First-principles data

CaZn4Si3 (No. 123), neutral silicon vacancy (VSi) (8-fold site), 32-atom host supercell by HSE06 => electronic DOS in a window of about ±0.4 eV centered on the Fermi energy 0.174 states/eV per atom
Ti3MoC3 (No. 63) by r2SCAN => ΔE_f -0.82 eV per atom
Cu3Au-type MnNi3, tungsten on the manganese site (WMn), substituted fraction x = 1/8 by r2SCAN (remark: doubtful) => ΔE_sub 0.74 eV
Ni2AuZn (P4/mmm), neutral Zn-on-Au antisite, 32-atom cell by OFR2 => electronic DOS in a window of about ±0.4 eV centered on the Fermi energy 0.948 states/eV per atom, spin polarization ratio near the Fermi energy -26.62 %, total magnetization of the cell 3.565 Bohr magnetons, maximum spin magnetic moment on a single atom 0.252 Bohr magnetons
SrAu4ZnIn, film, in (100) orientation,, thickness ≈ 7 Å, Pt substituted for the outermost Au by r2SCAN => theoretical band gap 0.00 eV
In5GaP4Sb2 (No. 8), neutral antimony self-interstitial (Sb_{i}), 36-atom host supercell by LDA => theoretical occupied-unoccupied gap 0.000 eV
ordered In0.5Al0.5N (No. 160), arsenic on the nitrogen site (AsN) (next to 1 Al and 3 In), substituted fraction x = 1/16 by r2SCAN+D3(BJ)-ATM => ΔE_sub 4.07 eV
plutonium trihydride (PuH3) (No. 194), carbon on the hydrogen site (CH) (9-fold site), x_C = 5.56% by PBEsol+SOC (remark: not the ground state) => electronic DOS in a window of about ±0.4 eV centered on the Fermi energy 1.111 states/eV per atom, total magnetization of the cell 24.38 Bohr magnetons, maximum spin magnetic moment on a single atom 4.367 Bohr magnetons, largest magnitude of the atomic orbital moment μ_L 2.717 Bohr magnetons
ordered Hg0.5Zn0.5S (No. 160), neutral sulfur vacancy (VS) (next to 1 Hg and 3 Zn), 28-atom host supercell by evGW0@r2SCAN => theoretical widest gap in the density of states around E_F 1.745 eV, theoretical occupied-unoccupied gap 1.745 eV
GaSiTe4 (No. 82), zinc on the gallium site (ZnGa), substituted fraction x = 1/8 by PET-OMAD-S (machine-learned potential) => ΔE_sub 0.43 eV
SrMg2P2O8 (No. 147) by r2SCAN+rVV10 (remark: doubtful) => hole conductivity effective mass (directional harmonic mean) 4.662 m_e
BaAgVTe3 (No. 11), (100) facet, 7.8 Å thick layer by MS1 => maximum spin magnetic moment on a single atom 2.083 Bohr magnetons
BaNiSi, (001) film, about 8 Å thick (on the ordered crystal's own axes), with Ge for the outermost Si by r2SCAN => electron work function 4.07 eV
TaNb5Co7 (No. 160) by PET-OMat-S (machine-learned potential) => elastic constant C44 73.53 GPa, Poisson's ratio ν_H in the Hill approximation 0.301
AlInB8P6Sb4 (No. 6) by LDA (remark: doubtful: it includes the strain energy of another functional's geometry) => InB4P3Sb2–AlB4P3Sb2 mixing energy (R3m endmembers as reference) -2.961 meV/atom
NaBa4CuC2O10 (I-42m), neutral Ba vacancy, 36-atom cell by PBEsol+SOC => total magnetization of the cell 1.998 Bohr magnetons, maximum spin magnetic moment on a single atom 0.418 Bohr magnetons, largest magnitude of the atomic orbital moment μ_L 0.002 Bohr magnetons
MnCu3Te4 (P-43m), neutral Mn-on-Te antisite, 32-atom cell by PBEsol => electronic DOS in a window of about ±0.4 eV centered on the Fermi energy 0.487 states/eV per atom, spin polarization ratio near the Fermi energy 44.62 %, total magnetization of the cell 15.2 Bohr magnetons, maximum spin magnetic moment on a single atom 4.256 Bohr magnetons
La2Zn4GaAl3 (P-4m2), neutral La vacancy, 30-atom cell, from the pure elements by PBEsol => E_f 4.44 eV
IrSnS4 (P2/m), sheet, 2 layers by r2SCAN+D3(BJ) => ionization energy 5.92 eV
Sc4NS (No. 12), chlorine on the nitrogen site (ClN), substituted fraction x = 1/6 by PBEsol => ΔE_sub 1.50 eV
MnGaGe (No. 129), copper on the germanium site (CuGe), substituted fraction x = 1/8 by HSE06 (remark: doubtful: it includes the strain energy of another functional's geometry) => ΔE_sub 0.18 eV
Sn3Ge2Si7 (Cm), Al substituting for Sn (next to 3 Si and 1 Sn), 11.1% Al by HSE06 => electronic DOS in a window of about ±0.4 eV centered on the Fermi energy 0.042 states/eV per atom
Zr5ScSn2 (No. 139) by HSE06 => theoretical band gap 0.00 eV
Ti3Cu2O (No. 213) by PBEsol => V/N 12.2 Å³/atom
LaAu, film, in (001) orientation,, thickness ≈ 9 Å, Ag substituted for the outermost Au by PBEsol => mean nearest-neighbour distance 2.993 Å, height difference Δz between the highest and lowest atoms 7.338 Å, minimum distance d_min from a substitution site to any atom in the rest of the slab 2.896 Å
PdCuIn4 (No. 97), neutral palladium vacancy (VPd), 24-atom host supercell by PBEsol (remark: doubtful) => electronic DOS in a window of about ±0.4 eV centered on the Fermi energy 0.384 states/eV per atom
vacancy-ordered double perovskite K2TiCl6 (Fm-3m), (111) surface, 16.9 Å film by HSE06 => CBM depth below vacuum 4.12 eV
KNaTa2O6 (No. 38), neutral sodium-on-potassium antisite (NaK), 40-atom host supercell by r2SCAN => theoretical widest gap in the density of states around E_F 2.813 eV, theoretical occupied-unoccupied gap 2.813 eV
InAl3N2P2 (No. 156), (11-20) facet, 8.8 Å thick layer by HSE06 (remark: doubtful: it includes the strain energy of another functional's geometry) => surface energy σ -0.03 J m-2
FeCo3Ga2 (No. 123), (101) facet, 10.8 Å thick layer by HSE06 => net magnetic moment μ 1.28 μ_B/atom
Pd5Ag3 (No. 69) by PBEsol => electronic DOS in a window of about ±0.4 eV centered on the Fermi energy 0.919 states/eV per atom
Ca2MgSe3 (No. 71), (100) facet, 8.1 Å thick layer by r2SCAN => CBM depth below vacuum 2.85 eV